Computed values

Within PBEsol+DMFT, monoclinic Mo2La2C3 [C2/m] is found to have a highest long-lived on-site d-electron moment in the paramagnetic (PM) phase of 0.065 μ_B, a maximum instantaneous local moment of a d shell of 1.734 μ_B and a mass enhancement factor of 1.053.
Within PBEsol+DMFT, CuGa4MnSe8 [R3m] is found to have a highest long-lived on-site d-electron moment in the paramagnetic (PM) phase of 3.992 μ_B and a maximum instantaneous local moment of a d shell of 4.104 μ_B.
Ba2NiAl [R3m] was studied in PBEsol+DMFT, where its highest long-lived on-site d-electron moment in the paramagnetic (PM) phase equals 0.060 μ_B, its maximum instantaneous local moment of a d shell equals 0.929 μ_B and its mass enhancement factor equals 1.072.
Within PBEsol+DMFT, GaTi2C MAX phase [P6_3/mmc] is found to have a highest long-lived on-site d-electron moment in the paramagnetic (PM) phase of 0.063 μ_B, a maximum instantaneous local moment of a d shell of 1.548 μ_B and a mass enhancement factor of 1.105.
monoclinic WRuO5 [C2/c] (with the lattice vectors of TaWO5) was studied in PBEsol+DMFT, where its highest long-lived on-site d-electron moment in the paramagnetic (PM) phase equals 1.447 μ_B and its maximum instantaneous local moment of a d shell equals 1.950 μ_B.
rhombohedral PdCoS3 [R3c] was studied in PBEsol+DMFT, where its highest long-lived on-site d-electron moment in the paramagnetic (PM) phase equals 0.280 μ_B, its maximum instantaneous local moment of a d shell equals 1.411 μ_B and its mass enhancement factor equals 1.296.
Within PBEsol+DMFT, orthorhombic In3Ti2Sc [Cmmm] (with the lattice vectors of ScZr2In3) is found to have a highest long-lived on-site d-electron moment in the paramagnetic (PM) phase of 0.829 μ_B, a maximum instantaneous local moment of a d shell of 1.798 μ_B and a mass enhancement factor of 1.787.
Ba3Co2O6 [I4/mmm] was studied in PBEsol+DMFT, where its highest long-lived on-site d-electron moment in the paramagnetic (PM) phase equals 3.663 μ_B and its maximum instantaneous local moment of a d shell equals 3.703 μ_B.